First-principles data

According to r2SCAN+rVV10, triclinic C12H8AgF3N2O4S (P-1, no. 2) has a mean Bader charge on fluorine atoms of -0.68 e.
At the r2SCAN+rVV10 level, orthorhombic RbKUS4 (Cmcm, no. 63) shows a mean Bader charge on rubidium atoms of 0.84 e, a mean Bader charge on potassium atoms of 0.86 e, a mean Bader charge on uranium atoms of 2.15 e and a mean Bader charge on sulfur atoms of -0.96 e.